First-principles data

compound, theory, remark, "log10 rate constant (upper bound, cm3 molecule-1 s-1, 100 °C, high-P limit)", "log10 rate constant (upper bound, cm3 molecule-1 s-1, 200 °C, high-P limit)", "log10 rate constant (upper bound, cm3 molecule-1 s-1, 300 °C, high-P limit)", "log10 rate constant (upper bound, cm3 molecule-1 s-1, 400 °C, high-P limit)"
gas-phase metathesis reaction Ta(N(CH3)2)5 + Al(CH3)3 ⟶ Ta(N(CH3)2)4(CH3) + Al(N(CH3)2)(CH3)2, collision-limit rate theory on PW6B95-D3(BJ)//ωB97X-D3(BJ), "not checked against measurements; no saddle was found, and the real rate may be far lower", -9.6, -9.6, -9.5, -9.5
vapor-phase ligand metathesis of CuI with Al(C2H5)3 giving Cu(C2H5) and Al(C2H5)2I, collision-limit rate theory on CCSD(T)//ωB97X-D3(BJ), "not checked against measurements; no saddle was found, and the real rate may be far lower; the pair may be trapped as a complex", -10.6, -10.2, -10.0, -9.8